Simulation summary

According to r²SCAN, Zn5Se4S [P3m1] has a compression modulus of 67 GPa.
At the r²SCAN level, Ge2Ir3 [Cmcm] shows a formation energy per atom of -0.19 eV/atom.
According to r²SCAN, WMoRhPt [Pmmm] has an occupation n_5d per Pt atom of 8.7 and an occupied Pt 5d band centre relative to EF of -4.60 eV.
At the r²SCAN level, ZrAl3 [Pmmn] shows an absorptive part of the interband relative permittivity at 3 eV of 23 and an absorptive part of the interband relative permittivity at 5 eV of 12.
According to r²SCAN, MnNi2Pt8 [C2/m] has an occupation n_3d per Mn atom of 5.5, an occupied Mn 3d band centre relative to EF of -2.85 eV, an occupation n_3d per Ni atom of 8.7, an occupied Ni 3d band centre relative to EF of -2.15 eV, an occupation n_5d per Pt atom of 9.0 and an occupied Pt 5d band centre relative to EF of -3.49 eV.
At the r2SCAN+rVV10 level, CCe2I5Y2 [C2/m] shows a density of states at the Fermi level of 0.39 per eV per atom.
At the r2SCAN+U level, Ra2NiNpO6 [Fm-3m] shows an average Bader volume of Ra of 24.6 Å³, an average Bader volume of Ni of 9.3 Å³, an average Bader volume of Np of 13.4 Å³ and an average Bader volume of O of 12.9 Å³.
At the r2SCAN+U level, F8Na2Ni3 [C2/m] shows an energy above hull (E_hull) of 26 meV atom⁻¹ and a density ρ of 3.80 g cm⁻³.
According to r²SCAN, Sc3RhIn2AlGe2 [Amm2] has a N_4p(EF) of Ge in states/(eV·Ge atom) of 0.076.
According to r²SCAN, Nb2IrGa [Pmmm] has a compression modulus of 213 GPa.
According to r²SCAN, O12S3TiZn [R3c] has a B/G of 2.06, a P-wave velocity VP of 6.26 km s⁻¹, a S-wave velocity VS of 3.40 km s⁻¹, an average sound velocity of 3.79 km s⁻¹, a Debye temperature of 474 K and a minimum lattice thermal conductivity of 1.3 W/m·K.
At the r2SCAN+U level, TaNbV2O6 [R3] shows a spacing between the uppermost valence band and the next one of like spin of 0.19 eV.